First-principles data

Formula	Case	Method	Remark	Result
gas-phase dissociative ionization e⁻ + Hf(NH2)2(NMe2)2 → Hf(NH2)2(NMe2) + NMe2⁺ (rearranged) + 2 e⁻	-	B2GP-PLYP-D3(BJ)//ωB97X-D3(BJ)	not checked against measurements	Eth (thermochemical, 0 K) 9.87 eV
β-ZrF4(100) carrying one extra ZrF4 formula unit	reaction ZrH* + F* + H2(g) → ZrH2* + HF(g) at the added Zr atom (originally bonded to 6 F), simulation cell with a 1.54 nm² cross-section parallel to the surface	RPBE//r²SCAN+rVV10	not checked against measurements	ΔE of ligand uptake 2.23 eV
wurtzite cadmium sulfide	Pt_{i}	DD-RSH-CAM	-	shortest Pt–S separation, defect charge +2 2.40 angstrom; shortest Pt–S separation, defect charge +1 2.23 angstrom; shortest Pt–S separation, defect charge 0 2.29 angstrom
tellurobismuthite (bismuth telluride)	Ir replacing Bi, with the pure elements as reservoirs	rev-vdW-DF2 with HSE06 band edges	not checked against measurements	E_form (EF at midgap) 1.07 eV; most stable charge state with the Fermi level at midgap 0.00 e